Computed values

Co1 Pd1 Pt6 Si8 (Pm)
functional: PBE
remark: doubtful: it includes the strain energy of another functional's geometry
formation energy referenced to the P21/m phases of Pt<sub>3</sub>PdSi<sub>4</sub> and Pt<sub>3</sub>CoSi<sub>4</sub>: 2.198 meV atom⁻¹